Computed values

Task: estimate the DFT-r2SCAN result for PtCuGa [C2/m, No. 12].
Answer: Im ε_inter at ħω = 0.5 eV 69, Im ε_inter at ħω = 0.75 eV 56, Im ε_inter at ħω = 1 eV 34, Im ε_inter at ħω = 1.25 eV 22, Im ε_inter at ħω = 1.5 eV 19 and Im ε_inter at ħω = 2 eV 11

Task: estimate the DFT-r2SCAN result for Mg6Au5As [Immm].
Answer: Im ε_inter at ħω = 3 eV 6.1 and Im ε_inter at ħω = 5 eV 3.6